{"formula": "amorphous InGaZnO4", "case": "Zn atom (bonded to 4 O; to 5 O without the defect; 3.50 Å from the defect) at an O vacancy holding one H (charge -1; as H on metal; the missing O was bonded to 1 In, 2 Ga and 1 Zn; nearest metals Zn at 1.8 Å, Ga at 2.2 Å, Ga at 2.4 Å, In at 2.5 Å and Ga at 2.9 Å)", "xc": "r²SCAN", "remark": "such values missed their lab check; a learned potential made the glass; it may ionize in a larger cell; metals trap two of the electrons, and in HSE06 such forms are almost never as stable as charge +1; includes a lasting rearrangement of the glass", "nuclear quadrupole coupling constant C_Q of ⁶⁷Zn [MHz]": 23.0, "quadrupole asymmetry parameter η": 0.34}